DFT results

Calculations on a free-standing (-101) film of 8 cation layers cut from monoclinic (P21/c) HfO2 (with 3 × (O replaced by NH) on each face per 35 Å² cell) with r2SCAN+rVV10 (remark: not checked against measurements) yield a mean bond length in cation layer 1 (counted from the surface, mean of both faces) of 2.125 Å, a mean bond length in cation layer 2 (counted from the surface, mean of both faces) of 2.143 Å, a mean bond length in cation layer 3 (counted from the surface, mean of both faces) of 2.142 Å and a mean bond length in cation layer 4 (counted from the surface, mean of both faces) of 2.126 Å.